DFT results

tetragonal tungsten disilicide | r2SCAN meta-GGA | resistivity times mean free path 51.5 10⁻¹⁶ Ω m² | resistivity times mean free path, along the best axis 45.4 10⁻¹⁶ Ω m² | resistivity times mean free path, along the worst axis 55.3 10⁻¹⁶ Ω m² | spin polarisation of the current, negative for the minority spin 0.00 %